According to r²SCAN, RbLi2InBr5Cl (P1) (at 2 GPa) has a static dielectric constant of 6.4. According to BLYP, orthorhombic AgPtY$_2$ (No. 38) has a density of states within about 0.2 eV of the Fermi level of 0.686 states/eV per atom and a mean Fermi velocity of 4.344 10⁵ m/s.